Computed values

[r2SCAN meta-GGA] Zr3AlC2 MAX phase (P63/mmc), Hf substituting for Zr (3-fold site), 1 in 24: density of states N(E) averaged over approximately E_F ± 0.4 eV = 0.266 states/eV per atom
[DFT (PBEsol)] chromium nitride (CrN) (I4/m): lattice parameter a = 7.491 Å, lattice parameter c = 3.067 Å, mass density = 5.095 g/cm^3, ⟨d_NN⟩ = 1.810 Å, shortest interatomic distance = 1.810 Å; vs experiment: CrN (cubic, Fm-3m): density = 6.14 g/cm³ (theoretical)
[vdW-DF-C09] Pd-Ag-Zn compound Pd₂AgZn₆ (P-62m), (10-10) facet, 6.4 Å film: vacuum work function = 4.12 eV
[r²SCAN+rVV10] alpha-titanium trichloride, freestanding sheet, 1 layer: ionization potential = 5.67 eV
[DFT (PBEsol)] ordered RuGe₀.₅Si₀.₅ (P2₁): volume per atom = 13.5 Å³ per atom
[BEEF-vdW] CrFe5Ni6 (C2/m) (remark: doubtful): net magnetic moment μ = 1.11 μ_B/atom
[HSE06 hybrid DFT] In2TeS4 (I4/m), neutral Te vacancy, 28-atom cell: calculated largest energy gap near the Fermi level = 2.001 eV, calculated energy of the lowest unoccupied state relative to the highest occupied state = 0.000 eV, net magnetic moment of the simulation cell (spin only) = 2 μB, largest single-site spin moment (m_max) = 0.508 μB
[r2SCAN meta-GGA] rubidium lanthanum tungstate (RbLaW₂O₈) (C2/m), P(O) (site 4 of 5), 1 in 16: net magnetic moment of the simulation cell (spin only) = 1 μB
[r²SCAN50] InSe₂ (indium selenide) (C2/m): calculated E_gap = 2.80 eV
[r2SCAN meta-GGA] ordered GeSe₀.₅Te₀.₅ (Cm): lattice parameter a = 7.653 Å, b-axis length = 4.067 Å, lattice parameter c = 13.68 Å, β (conventional cell) = 103.9 °
[MS-B86bl] C₂MnO₆ (R-3), freestanding sheet, 2 layers: net magnetic moment μ = 0.33 μ_B/atom
[MS1] thulium trihydride (TmH₃) (P6₃/mmc): density of states N(E) averaged over approximately E_F ± 0.2 eV = 0.737 states/eV per atom, spin polarization near the Fermi level = -95.40 %, largest single-site spin moment (m_max) = 1.845 μB